First-principles data

Formula; System; Method; Remark; Result
non-crystalline In–Ga–Zn oxide with [In]:[Ga]:[Zn] = 1:3:6; "nearest metal to an H on metal at an O vacancy holding one H (charge -1; with two electrons trapped on metals)"; HSE06 ΔSCF on r2SCAN geometries; "not checked against measurements; a learned potential made the glass; most sites may ionize in a larger cell; most sites are probably less stable than at charge +1"; 1-standard-deviation spread of the Ga 2p XPS chemical shift over the 11 sites at which that atom is gallium 0.27 eV
a-Ga-Zn-O (cation ratio Ga:Zn = 1:1); nearest metal to an H on metal at interstitial H (charge -1); HSE06 ΔSCF on r2SCAN geometries; "not checked against measurements; a learned potential made the glass; some sites include a lasting rearrangement of the glass; most sites probably have a lower form"; 1-standard-deviation spread of the Ga 2p XPS chemical shift over the 9 sites at which that atom is gallium 0.21 eV